Calculated properties

Compound, System, Functional, Remark, Result
Mo(110) slab with a p(2×1) array of O adatoms in threefold-coordinated hollows (½ monolayer), "surface O atom (bonded to 3 Mo, and to Hf of the adsorbate; 0.1 Å above the adsorbate-free surface's top heavy atom; one of 2 alike) beside intact adsorbed Hf(NMe2)4, areal coverage of 0.89 per square nanometer", PBEsol ΔSCF on r2SCAN+rVV10 geometries, "its lab check passed, but had no case like this; partly dissociated, with a bond stretched by over 18%; at best metastable, as a reacted form is lower", BE(O 1s) relative to the Fermi edge with single-line experimental calibration 530.97 eV
am-SiO₂ with a surface concentration of 4.1 Si-CH₃ moieties per nm², "C atom (in a molecule with no bond to the surface; bonded to 2 O and C) of intact adsorbed CF3COOH, areal coverage of 0.69 per square nanometer", r2SCAN on r2SCAN+rVV10 geometries, "one small patch, and a learned potential made the glass; less sure, as electrons probably drifted into a level that the hole pulls down", "net Bader charge of the core-ionized carbon atom, core-hole charge included 0.59 e; Bader electrons gained by the adsorbate upon core-hole creation (overestimates the charge transfer) 0.10"
amorphous HfO2 with 6.7 OH per nm², "surface O atom (bonded to Hf, and to Si of the adsorbate; accepting an H bond from O; 1.1 Å below the adsorbate-free surface's top heavy atom) beside reacted SiCl4 (split into Cl3Si (on O) and Cl (on Hf)), coverage 0.84 per nm²", HSE06 ΔSCF on r2SCAN+rVV10 geometries, "its lab check passed, but had no case like this; one small patch, and a learned potential made the glass; other products may be lower", "O 1s BE (vs. E_vac of the adsorbate-free surface, one-point calibration to experiment) 536.10 eV; O 1s chemical shift referenced to the substrate's own O 1s line 1.75 eV"
gas-phase abstraction Rh(cod)Cp + CH3 → Rh(cyclo[CH2CH2CHCHCH2CHCHCH])Cp + CH4, "cod: 1,5-cyclooctadiene", PBE0-D3(BJ)//ωB97X-D3(BJ), the same calculation in ωB97M-V missed its lab check on transition metals' reaction enthalpies, enthalpy of reaction at 298 K -68.7 kJ/mol